First-principles data

Th3Sn (space group #221); r²SCAN; K0 70 GPa